Computed values

Q: What does PBEsol0 give for wurtzite CdSe?
A: The computed band gap is 1.93 eV.
In the lab, CdSe (P63mc) shows a band gap of 1.75 eV (n-type).

Q: What does revPBE give for tetragonal InNbO$_4$ [No. 115]?
A: The computed band gap is 2.06 eV.

Task: estimate the HSE06@PBE result for orthorhombic Ge$_3$Si$_7$ [No. 44] (under biaxial strain of +3% in the (001) plane).
Answer: computed band gap 0.60 eV
In the lab, Si0.7Ge0.3 (alloy, amorphous) shows an optical gap of 1.5 eV (film, hydrogenated (a-SiGe:H), Tauc plot).

Q: What does SCAN give for a freestanding sheet of GeBi$_2$Te$_4$ (uniaxially strained by -1% along a shortest lattice vector)?
A: The computed band gap is 0.47 eV.